{"compound": "Ba3CaFe2O9", "space_group": "P-3m1, No. 164", "method": "AM05", "remark": "not the ground state; doubtful: it includes the strain energy of another functional's geometry", "energy of formation [eV/atom]": -2.3}
{"compound": "half-Heusler ZrCoAs", "system": "under biaxial strain of -2.4% in the (001) plane", "method": "HSE06", "remark": "without LO-TO splitting", "top optical phonon [cm-1]": 278}
{"compound": "RuW3CN3", "space_group": "P-6m2", "method": "PBEsol", "volume [Å³/atom]": 10}
{"compound": "WN2", "space_group": "P6422, No. 181", "method": "HSE06", "calculated band gap [eV]": 1.6}
{"compound": "CaBi2O4", "space_group": "R-3m, No. 166", "method": "HSE06", "calculated band gap [eV]": 3.2}
{"compound": "RbLi2P", "space_group": "R-3m", "method": "WC", "mean electron mass [m_e]": 0.21}
{"compound": "V4GaSnC2", "space_group": "P-6m2", "method": "PET-MAD-S 1.6 (machine-learned potential)", "remark": "without LO-TO splitting", "top optical phonon [cm-1]": 658}
{"compound": "HfZrSnTe6", "space_group": "P3m1, No. 156", "method": "optPBE-vdW", "density of states within about 0.2 eV of the Fermi level [states/eV per atom]": 0.307}